Calculated properties

alpha-quartz silicon dioxide, complex of silicon-site boron and oxygen-site nitrogen, charge 0, spin 1, about C1 symmetry, nucleus: O with 1 B at 1.43 Å and 1 Si at 1.61 Å, 2.34 Å from the atom with the most spin / r2SCAN on HSE06 geometries (remark: the ground state is unsure; HSE06, which gave the structure, may spread the hole too far; in a test radical the isotropic part was over 25% off the all-electron value) / a_iso(¹⁷O): -17.2 MHz / ¹⁷O dipolar hyperfine coupling T (A∥ = a_iso + 2T): -10.2 MHz
monoclinic hafnia, oxygen vacancy, charge +1, spin 1/2, on the O site with 3 Hf at a mean 2.08 Å, about C1 symmetry, nucleus: O with 4 Hf at 2.11 to 2.29 Å, 6.03 Å from the atom with the most spin / PBEsol on HSE06 geometries / a_iso(¹⁷O): -15.3 MHz / ¹⁷O dipolar hyperfine coupling T (A∥ = a_iso + 2T): -1.55 MHz / ¹⁷O nuclear quadrupole coupling e²Qq/h: -1.00 MHz / site spin magnetisation (Voronoi-cell integration): 0.012 electrons
sapphire (aluminum oxide), aluminum vacancy, charge -2, spin 1/2, about C1 symmetry, nucleus: O with 4 Al at 1.84 to 1.98 Å, 2.62 Å from the atom with the most spin / DD-PBE0 on HSE06 geometries / a_iso(¹⁷O): -1.94 MHz / ¹⁷O dipolar hyperfine coupling T (A∥ = a_iso + 2T): -3.48 MHz / ¹⁷O nuclear quadrupole coupling e²Qq/h: 2.21 MHz / site spin magnetisation (Voronoi-cell integration): 0.016 electrons
β-Ga2O3 in C2/m, P on O's site, charge +2, spin 1/2, on the O site with 3 Ga at a mean 1.91 Å, about C1 symmetry, nucleus: O with 3 Ga at 1.84 to 1.99 Å, 2.87 Å from the atom with the most spin / HSE06 (remark: this charge is never the stable one) / a_iso(¹⁷O): -32.7 MHz / ¹⁷O dipolar hyperfine coupling T (A∥ = a_iso + 2T): -9.22 MHz / ¹⁷O nuclear quadrupole coupling e²Qq/h: 5.44 MHz / EFG asymmetry (V_xx − V_yy)/V_zz: 0.53 / site spin magnetisation (Voronoi-cell integration): 0.059 electrons / local s-channel spin population (PAW-sphere projection): 0.004 electrons
monoclinic zirconium dioxide, zirconium-site germanium, charge +1, spin 1/2, about C1 symmetry, nucleus: O with 1 Ge at 1.92 Å and 3 Zr at 2.26 to 2.79 Å, 2.47 Å from the atom with the most spin / PBEsol on HSE06 geometries / a_iso(¹⁷O): -11.0 MHz / ¹⁷O dipolar hyperfine coupling T (A∥ = a_iso + 2T): -19.6 MHz / ¹⁷O nuclear quadrupole coupling e²Qq/h: -4.10 MHz / site spin magnetisation (Voronoi-cell integration): 0.127 electrons
IGZO (InGaZnO4) in P2/m, complex of gallium-site aluminum and fluorine in an interstitial position, Ga and Zn ordered in rows, charge +2, spin 3/2, about C1 symmetry, nucleus: O with 1 Ga at 1.85 Å and 1 Al at 1.96 Å, with the most spin / r2SCAN on HSE06 geometries (remark: in a test radical the isotropic part was over 25% off the all-electron value) / a_iso(¹⁷O): -27.2 MHz / ¹⁷O dipolar hyperfine coupling T (A∥ = a_iso + 2T): -32.0 MHz
wurtzite zinc(II) oxide, complex of zinc-site indium and the zinc vacancy, charge 0, spin 1/2, about C1 symmetry, nucleus: O with 3 Zn at 2.00 to 2.01 Å, with the most spin / r2SCAN on HSE06 geometries (remark: in a test radical the isotropic part was over 25% off the all-electron value) / a_iso(¹⁷O): -67.9 MHz / ¹⁷O dipolar hyperfine coupling T (A∥ = a_iso + 2T): -81.9 MHz